Simulation summary

45.5SiO2·19.8Al2O3·34.7HfO2 glass
functional: DFT-r2SCAN
remark: a learned potential made the glass
low-frequency dielectric constant: 8.89

Zr0.58Sr0.34Si0.08O1.378N0.188 glass
functional: r2SCAN with HSE06's shift
remark: a learned potential made the glass
calculated Tauc gap energy ET: 4.05 eV
index of refraction at 633 nm: 2.043

81HfO2·19Ta2O5 glass
functional: r2SCAN+rVV10
remark: a learned potential made the glass
ρ: 9.089 g/cc
Young modulus: 136 GPa
cation coordination number (mean): 6.37
average distance between bonded atoms: 2.078 angstrom
ΔEf: -3.49 eV per atom

amorphous Al38Si33Y29 oxide
functional: DFT-r2SCAN
remark: a learned potential made the glass
formation energy E_f: -3.269 eV per atom